cubic ordered Cs0.5Rb0.5 (Pm-3m, cubic), (110) surface plane, 20.3 Å thin film / DFT (PBE) / work function: 2.16 eV
monoclinic PtNiGe2 (P21/m, monoclinic), (010) surface plane, 3.6 Å thin film / DFT (PBE) / work function: 4.89 eV